- a-SiO2 model A with Ca migrating along O-Si(IV)-O around site 40 (Si-O-Si = 128° and 128°, charge state +1): PET-MAD (a learned potential) formation energy relative to the atom in crystalline Si and a host with the same charge -1.69 eV, energy change in the hop -0.800 eV
- oxygen on Ru(0001), after 7 L of O2 at 400 K: kinetic Monte Carlo on the mean of r2SCAN and BEEF-vdW oxygen coverage 0.43 ML